{"formula": "calcium gold gallium germanide (CaAu2GaGe)", "sg": "P4/nmm", "case": "(1 0 0) slab, film thickness 8.6 Å", "xc": "r2SCAN+SOC", "remark": "doubtful", "electronic density of states near the Fermi level (within about 0.2 eV) [states/eV per atom]": 0.492}
{"formula": "BaLaAgS3", "sg": "Cmcm", "case": "Bi substituting for S (5-fold site), 1 in 18", "xc": "r2SCAN+D3(BJ)-ATM", "substitutional energy [eV]": 3.53}
{"formula": "MgZrZn2 intermetallic", "sg": "Fm-3m", "case": "(1 1 0) slab, film thickness 20.7 Å", "xc": "r2SCAN+D3(BJ)", "electronic density of states near the Fermi level (within about 0.2 eV) [states/eV per atom]": 0.378}
{"formula": "Y8Si3Te3Se", "sg": "R-3m", "case": "neutral Se interstitial, 30-atom cell", "xc": "rev-vdW-DF2", "electronic density of states near the Fermi level (within about 0.4 eV) [states/eV per atom]": 0.336}
{"formula": "Ba2SrCa", "sg": "F-43m", "xc": "r2SCAN+SOC", "remark": "doubtful", "average electron speed at the Fermi level [10⁵ m/s]": 2.055}
{"formula": "ErSeI", "sg": "Pmmn", "case": "sheet, 1 layer", "xc": "rVV10", "remark": "not the ground state", "max. atomic spin moment m_s [μ_B]": 2.778, "electronic density of states near the Fermi level (within about 0.2 eV) [states/eV per atom]": 1.352, "DOS spin polarization near E_F [%]": -88.21}
{"formula": "Ba3Pd3Cu intermetallic", "case": "(001)-oriented film, about 15 Å thick, orientation given in the ordered crystal's axes, with gold in place of the outermost palladium", "xc": "HSE06", "electron work function [eV]": 2.33}
{"formula": "Mg4Ir2GeSi", "sg": "P-6m2", "case": "antimony replacing germanium, 1 of 4 replaced", "xc": "rev-vdW-DF2", "electronic density of states near the Fermi level (within about 0.4 eV) [states/eV per atom]": 0.213}
{"formula": "Mn3Pd12Sb", "sg": "P4/mmm", "xc": "r²SCAN", "length of lattice vector a [Å]": 3.947, "lattice parameter c [Å]": 15.61}
{"formula": "Ba4MgCuGe4O14", "sg": "P-4", "xc": "vdW-DF2", "remark": "doubtful: it includes the strain energy of another functional's geometry", "E_mix (ref. Ba2CuGe2O7 and Ba2MgGe2O7, both P-421m) [meV atom⁻¹]": 0.746}
{"formula": "Pd3Sn4", "sg": "C2/m", "xc": "r²SCAN", "average volume per atom [Å³/atom]": 21.2}
{"formula": "palladium copper boride (Pd6Cu2B)", "sg": "Fm-3m", "xc": "GGA-PBEsol", "remark": "doubtful", "electronic density of states near the Fermi level (within about 0.4 eV) [states/eV per atom]": 0.641}
{"formula": "hafnium titanium nickel silicide (HfTiNi2Si2)", "sg": "R3m", "xc": "GGA-PBEsol", "bulk modulus B [GPa]": 168}
{"formula": "mercury zinc telluride (Hg3Zn2Te5)", "sg": "Imm2", "case": "(1 0 0) slab, film thickness 8.9 Å", "xc": "LDA", "conduction band minimum below the vacuum level [eV]": 4.28}
{"formula": "ZrVGe", "sg": "I4/mmm", "xc": "r2SCAN+rVV10", "electronic density of states near the Fermi level (within about 0.2 eV) [states/eV per atom]": 0.490}
{"formula": "Cr2InCl6", "sg": "P-31m", "xc": "r2SCAN+rVV10", "electronic density of states near the Fermi level (within about 0.2 eV) [states/eV per atom]": 0.773, "DOS spin polarization near E_F [%]": 100, "max. atomic spin moment m_s [μ_B]": 3.279}